First-principles data

* unmodified AlN (10-10) surface, ordered monolayer of the carboxylic acid C7HF5O2 (R-COOH → RCOO* + H*, R = pentafluorophenyl, H* on a surface anion), coverage 2.59 molecules nm⁻², 2 per surface cell: rev-vdW-DF2 (remark: this kind of calculation missed its lab check; such tilts were far too large) tail tilt ⟨θ⟩ from the surface normal 26.5 degrees
* unmodified RuAl (110) surface, ordered monolayer of the carboxylic acid C7HF5O2 (R-COOH → RCOO* + ½ H2, R = pentafluorophenyl), coverage 3.99 molecules nm⁻², 2 per surface cell: rev-vdW-DF2 (remark: this kind of calculation missed its lab check; r2SCAN+rVV10's magnetism here may be an artefact; such tilts were far too large) tail tilt ⟨θ⟩ from the surface normal 15.5 degrees
* bare GaN(10-10), ordered monolayer of the alcohol C8H18O (R-OH → RO* + H*, R = octyl, H* on a surface anion), 2.43 molecules per nm², 2 per cell: rev-vdW-DF2 (remark: this kind of calculation missed its lab check; such tilts were far too large) tail tilt ⟨θ⟩ from the surface normal 65 degrees
* bare (111)-oriented rhodium surface, ordered monolayer of the carboxylic acid C7H5F9O2 (R-COOH → RCOO* + ½ H2, R = 1H,1H,2H,2H-perfluorohexyl), coverage 3.22 molecules nm⁻², 2 per surface cell: rev-vdW-DF2 (remark: this kind of calculation missed its lab check; such tilts were far too large) tail tilt ⟨θ⟩ from the surface normal 42.5 degrees
* bare (110)-oriented tantalum surface, ordered monolayer of the phosphonic acid C4H11O3P (R-PO(OH)2 → RPO3H* + ½ H2, R = butyl), coverage 5.21 molecules nm⁻², 2 per surface cell: rev-vdW-DF2 (remark: this kind of calculation missed its lab check; such tilts were far too large) tail tilt ⟨θ⟩ from the surface normal 24 degrees
* bare β-Mo2N(001), ordered monolayer of the phosphonic acid C12H27O3P (R-PO(OH)2 → RPO3H* + ½ H2, R = dodecyl), 3.69 molecules per nm², 2 per cell: rev-vdW-DF2 (remark: this kind of calculation missed its lab check; r2SCAN+rVV10's magnetism here may be an artefact; such tilts were far too large; protons moved, so the layer isn't quite the equation's product) tail tilt ⟨θ⟩ from the surface normal 46.5 degrees
* bare Ag(111), ordered monolayer of the amine C12H27N (R-NH2 → RNH2*, R = dodecyl), 5.56 molecules per nm², 2 per cell: rev-vdW-DF2 (remark: this kind of calculation missed its lab check; such tilts were far too large; not every molecule is bonded to the surface) tail tilt ⟨θ⟩ from the surface normal 19.5 degrees
* bare tetragonal W2N(001), of the β-Mo2N type, ordered monolayer of the amine C6H7N (R-NH2 → RNH2*, R = phenyl), 3.64 molecules per nm², 2 per cell: rev-vdW-DF2 (remark: this kind of calculation missed its lab check; such tilts were far too large; a ring has leant over, and binds through its carbons) tail tilt ⟨θ⟩ from the surface normal 64 degrees